Ar at the Σ5 (001) twist grain boundary in bcc Mo, Mo substitutional site, 0.4 Å off the boundary plane, 1 solute/0.99 nm² | DFT (r2SCAN) (remark: this method missed its lab check) | energy of the segregated solute minus that of the solute on a substitutional site in bulk Mo: -1.89 eV